DFT results

| compound | symmetry | case | theory | remark | result |
|---|---|---|---|---|---|
| iron molybdenum oxide (FeMoO4) | Cmcm | cell parameters taken from CuMoO4 | PBEsol+DMFT | - | highest long-lived on-site d-electron moment in the paramagnetic (PM) phase 3.788 Bohr magnetons; largest instantaneous d-shell moment m_inst 3.821 Bohr magnetons |
| AgCoCl3 | Cmc21 | - | PBEsol+DMFT | - | highest long-lived on-site d-electron moment in the paramagnetic (PM) phase 2.876 Bohr magnetons; largest instantaneous d-shell moment m_inst 2.899 Bohr magnetons |
| MnPd3Ni4 intermetallic | I4/mmm | - | PBEsol+DMFT | - | highest long-lived on-site d-electron moment in the paramagnetic (PM) phase 3.808 Bohr magnetons; largest instantaneous d-shell moment m_inst 3.920 Bohr magnetons |
| magnesium hafnium niobium carbide (MgHfNbC) | P2/m | - | PBEsol+DMFT | - | highest long-lived on-site d-electron moment in the paramagnetic (PM) phase 0.114 Bohr magnetons; largest instantaneous d-shell moment m_inst 1.720 Bohr magnetons; effective mass enhancement 1.055 |
| Mg4IrNiIn2 intermetallic | P-6m2 | cell parameters taken from Mg4IrPtIn2 | PBEsol+DMFT | - | highest long-lived on-site d-electron moment in the paramagnetic (PM) phase 0.066 Bohr magnetons; largest instantaneous d-shell moment m_inst 0.921 Bohr magnetons; effective mass enhancement 1.076 |
| manganese tungsten oxide (Mn3WO6) | R-3 | - | PBEsol+DMFT | not the ground state | highest long-lived on-site d-electron moment in the paramagnetic (PM) phase 4.825 Bohr magnetons; largest instantaneous d-shell moment m_inst 4.843 Bohr magnetons |
| MnPtNi4 intermetallic | C2/m | - | PBEsol+DMFT | - | highest long-lived on-site d-electron moment in the paramagnetic (PM) phase 3.494 Bohr magnetons; largest instantaneous d-shell moment m_inst 3.668 Bohr magnetons |
| TiCo2Zn3 intermetallic | Cmmm | - | PBEsol+DMFT | - | highest long-lived on-site d-electron moment in the paramagnetic (PM) phase 0.441 Bohr magnetons; largest instantaneous d-shell moment m_inst 1.687 Bohr magnetons; effective mass enhancement 1.742 |
| Fe2Co3Ga intermetallic | C2/m | - | PBEsol+DMFT | - | highest long-lived on-site d-electron moment in the paramagnetic (PM) phase 2.121 Bohr magnetons; largest instantaneous d-shell moment m_inst 2.498 Bohr magnetons |
| Fe4Pt3Ni intermetallic | C2/m | - | PBEsol+DMFT | - | highest long-lived on-site d-electron moment in the paramagnetic (PM) phase 2.476 Bohr magnetons; largest instantaneous d-shell moment m_inst 2.745 Bohr magnetons |
| lead titanium oxide (Pb2Ti2O5) | Pmmm | - | PBEsol+DMFT | doubtful: differences from other cells or methods may come from unequal k-meshes, smearings or other settings | highest long-lived on-site d-electron moment in the paramagnetic (PM) phase 0.110 Bohr magnetons; largest instantaneous d-shell moment m_inst 1.269 Bohr magnetons; effective mass enhancement 1.081 |
| Ti3VS3Se5 | P3m1 | +3% axial strain along [1-100] at fixed cross-section | PBEsol+DMFT | - | highest long-lived on-site d-electron moment in the paramagnetic (PM) phase 0.687 Bohr magnetons; largest instantaneous d-shell moment m_inst 1.890 Bohr magnetons; effective mass enhancement 1.644 |
| yttrium chromium silicide (YCr2Si2) | I4/mmm | under biaxial strain of -1% in the (001) plane | PBEsol+DMFT | - | highest long-lived on-site d-electron moment in the paramagnetic (PM) phase 1.171 Bohr magnetons; largest instantaneous d-shell moment m_inst 2.300 Bohr magnetons; effective mass enhancement 2.262 |
| FePd5 intermetallic | R32 | - | PBEsol+DMFT | - | highest long-lived on-site d-electron moment in the paramagnetic (PM) phase 3.103 Bohr magnetons; largest instantaneous d-shell moment m_inst 3.191 Bohr magnetons |
| CoPt2AgAl4 | Pmmm | - | PBEsol+DMFT | - | highest long-lived on-site d-electron moment in the paramagnetic (PM) phase 0.434 Bohr magnetons; largest instantaneous d-shell moment m_inst 1.375 Bohr magnetons; effective mass enhancement 1.470 |
| BaMn2PAs | I4mm | - | PBEsol+DMFT | - | highest long-lived on-site d-electron moment in the paramagnetic (PM) phase 1.815 Bohr magnetons; largest instantaneous d-shell moment m_inst 2.561 Bohr magnetons |